First-principles data

Task: estimate the optPBE-vdW result for Cr3K2CsTe6 (C2/m, #12) (ferromagnetically ordered).
Answer: theoretical band gap 0.41 eV

Q: What does DFT-PBEsol give for Zn2Cd5Se3Te4 (R3m, #160) (applied [1-100]–[11-20] shear of +2.25%) (remark: doubtful: the gap is so narrow that the bands may be crossed or inverted)?
A: The theoretical band gap is 0.11 eV.

Task: estimate the DFT-HSE06 result for Ga2ZnIr2Co2Ru (P4mm, #99).
Answer: theoretical band gap 0.00 eV

Task: estimate the DFT-r2SCAN result for Cu2SnIn (P-6m2, #187).
Answer: theoretical band gap 0.00 eV